rev-vdW-DF2 predicts that the reaction Ru(Me-amd)(CO)* → Ru(Me-amd)* + CO* on Ru/Si-terminated CsCl-type RuSi(110) (Me-amd: N,N'-dimethylacetamidinate) (remark: this method missed its lab check) has an activation barrier from the adsorbed reactant of 0.91 eV.
DFT (r2SCAN) gives an O atom (bonded to 1 In, 1 Ga and 1 Zn; 1.55 Å from the defect) at interstitial H (charge -1; as a hydroxyl; nearest metals Ga at 2.3 Å, In at 2.4 Å, Ga at 2.6 Å, Zn at 2.6 Å and In at 2.6 Å) in amorphous In-Ga-Zn oxide (In:Ga:Zn = 1:2:1) (remark: such values missed their lab check; a learned potential made the glass; metals trap two of the electrons, and in HSE06 such forms are almost never as stable as charge +1; includes a lasting rearrangement of the glass) a quadrupole coupling C_Q of ¹⁷O of 4.32 MHz and a field-gradient asymmetry η of 0.26.
rev-vdW-DF2 gives CH3CHCH adsorbed on Si-terminated MnP-type RhSi(011) (axes b < a < c) (remark: this method missed its lab check) a formation energy (against CH4(g) and H2(g)) of 2.38 eV.
DFT (r2SCAN) predicts that an extra Li atom in amorphous Ta3N5 (charge +1, mean over cells) (remark: not checked against measurements; a learned potential made the glass; a lower path may be missing) has a barrier to migrate 10 Å from its lowest site of 2.12 eV.